Calculated properties

## diamond-cubic Ge (Fd-3m), Bi on Ge's site next to S on Ge's site, at the measured lattice, charge -1, Cs symmetry
HSE06 results
mean distance from S to 2 Ge neighbours (for the defect's S, 64-site cell, one k-point): 2.274 Å